{"compound": "the second transition state in the aqueous oxidation of the Ge-Si bond of Ge(SiH3)(OH)2-SiH3 (a cluster model of SiGe) by H2O2", "system": "no further explicit waters, etchant at 1 mol/L, multistep oxidation; at this point: Si-O forms and Ge-O breaks", "method": "B3LYP-D4/C-PCM", "r(Ge–Si_leaving) [Å]": 2.382, "imaginary frequency magnitude [cm^-1]": 99}